Computed values

PBEsol, with HSE06's band energies gives rubidium indium diselenide (I4/mcm, tetragonal) (carriers: electrons) an electron mobility μe along the most favorable axis, from full electron–phonon matrix elements of 210 cm2/V·s, an in-plane (basal) mobility of electrons in a uniaxial crystal of 130 cm2/V·s, a c-axis electron mobility of 210 cm2/V·s, an electron mobility weighted by the density-of-states effective mass to the power 3/2 of 20 cm2/V·s, an electron momentum relaxation time of 23 fs and a magnitude of the Seebeck coefficient at an electron concentration of 10¹⁸ cm⁻³ in that model of 300 μV K⁻¹.

PBEsol, with HSE06's band energies gives Rb2MgSnO4 (P2/m, monoclinic) (carriers: electrons) an electron mobility μe along the most favorable axis, from full electron–phonon matrix elements of 130 cm2/V·s, an electron mobility weighted by the density-of-states effective mass to the power 3/2 of 21 cm2/V·s, an electron momentum relaxation time of 22 fs and an electron density-of-states effective mass (HSE06) of 0.33 m_0.